DFT results

cubic lanthanum oxide, Pr substitutional on La (PrLa), 24d: 0.28, 0, 0.25 / r²SCAN with HSE06 band edges (remark: further charges may be stable) / unpaired electron count excluding 4f shells at charge 0 0.00 / unpaired electron count excluding 4f shells at charge -1 1
BaAgP3O9 (No. 19), Tb at the Ag position / r²SCAN with HSE06 band edges (remark: further charges may be stable) / unpaired electron count excluding 4f shells at charge +2 0.00 / unpaired electron count excluding 4f shells at charge +1 1